Computed values

Ga2SbS4 [I4/m], point defect Ge_Sb, substitution level 1/4 | r2SCAN | lattice parameter a: 7.378 Å | unit-cell parameter c: 6.080 Å | average of the 4 shortest interatomic distances from the doping site: 2.709 Å | change in average atomic volume: -0.638 %
SrBi2ZrO6 [R3], point defect Sb_Bi (site 2 of 2), substitution level 1/8 | MACE-MPA-0 (machine-learned potential) | ΔE_sub: -0.1 eV
NbW3S4Se4 [P-6m2], point defect W_Se[0] (site 2 of 2), 36-atom supercell | HSE06 | near-Fermi-level density of states (DOS, window half-width ≈ 0.4 eV): 0.158 states/eV per atom
ZrCd [P4/nmm], point defect Cd_Zr[0], 36-atom supercell | HISS | near-Fermi-level density of states (DOS, window half-width ≈ 0.4 eV): 0.522 states/eV per atom
In5Ga3Te4Se4 [Cm], sheet, 2 layers | LDA (remark: doubtful) | electron affinity (EA): 4.5 eV
Zn3Al [R-3m], (11-20) slab, 4.2 Å slab | r2SCAN | vacuum work function: 4.3 eV
HfNb2CN2 [I4mm] | PBEsol | near-Fermi-level density of states (DOS, window half-width ≈ 0.2 eV): 0.308 states/eV per atom | VRH shear modulus G: 168.9 GPa | aggregate Young's modulus Y (VRH): 426.0 GPa | stiffness matrix element C11: 549.4 GPa | stiffness matrix element C12: 279.2 GPa | stiffness matrix element C13: 123.2 GPa
Zr4MnRh3 [P4/mmm], (110) surface, 9.1 Å film | PBEsol | vacuum work function: 4.1 eV
Ni2Cu3Al3 [P-62m], (10-10) surface, 5.6 Å film | HSE06 | near-Fermi-level density of states (DOS, window half-width ≈ 0.2 eV): 0.405 states/eV per atom
ScZr3Rh12 [P4/mmm], neutral Rh vacancy (site 1 of 5), 32-atom cell, from the pure elements | PBEsol | E_f: 2.2 eV
Ta4NbC5, (001) film, thickness: approx. 9 Å | HSE06 (remark: doubtful) | near-Fermi-level density of states (DOS, window half-width ≈ 0.2 eV): 0.206 states/eV per atom
SnGe2Si3N8 [R-3m], point defect O_N (next to 1 Ge and 3 Si), substitution level 1/16 | BLYP+D3(BJ) (remark: doubtful: it includes the strain energy of another functional's geometry) | ΔE_sub: -1.4 eV
KBr2 [C2/m], (010) slab, 7.4 Å slab | HSEsol | electron affinity (EA): 3.5 eV
Hf4ZrC5 [I4/m] | SG4 | near-Fermi-level density of states (DOS, window half-width ≈ 0.2 eV): 0.138 states/eV per atom
Nb2Ge [I4/mcm] | rev-vdW-DF2 | near-Fermi-level density of states (DOS, window half-width ≈ 0.4 eV): 0.730 states/eV per atom
La4PoTe3 [Pm-3m] | r2SCAN | atomic volume: 35 A^3/atom
Sc2IrAl [P4/mmm] | r2SCAN | lattice parameter a: 3.321 Å | unit-cell parameter c: 6.503 Å | mass per unit volume: 7.156 g/cc | average nearest-neighbor distance ⟨dNN⟩: 2.829 Å | min. internuclear distance: 2.800 Å
Ag2AuVS4 [I-42m], point defect Vac_Au[0], 32-atom supercell | r2SCAN | near-Fermi-level density of states (DOS, window half-width ≈ 0.4 eV): 0.310 states/eV per atom
delafossite CuInO2, point defect S_O, substitution level 1/14 | HSE06 | ΔE_sub: 2.2 eV
Ga7AlAs8 [Cm], point defect V_As[0] (site 8 of 8), 48-atom supercell | HSE06 | calculated max. energy gap near EF: 0.247 eV | calculated electronic gap between occupied and empty levels: 0.000 eV
Sn3Se4 [C2/m], (001) slab, 12.4 Å slab | TM | calculated VBM–CBM gap: 0.0 eV
BaSr2Cu [R3m], point defect V_Cu[0], 28-atom supercell, referenced to the pure elements | PET-MAD-S 1.6 (machine-learned potential) | E_f: -0.2 eV
Bi3SbSe6 [P2_1/m], (010) slab, 8.2 Å slab | N12 | electron affinity (EA): 3.6 eV
RbFeS2O8 [P-3], point defect V_S[0], 36-atom supercell | r2SCAN+rVV10 (remark: not the ground state) | net magnetic moment of the simulation cell (spin only): 15 Bohr magnetons | maximum atom-resolved spin moment: 4.090 Bohr magnetons